formula & space group & case & functional & theoretical bandgap energy [eV] & lab value \\
\hline
Ga3AlPAs3 & R3m, rhombohedral & +2.4% biaxial strain in the (11-20) plane & DD-r²SCANH & 1.43 & - \\
In2Te3 & P21/m, monoclinic & on the lattice of Sc2Te3 & DFT-HSE06 & 0.37 & unstrained In2Te3 (α, F-43m): band gap 1.12 eV (thermal gap, Hall effect) \\
CdCuAg4 & C2/m & - & optB86b-vdW & 0.00 & - \\
Ba2CuNiGe6 & Amm2, orthorhombic & at 8 GPa & r²SCAN+SOC & 0.00 & - \\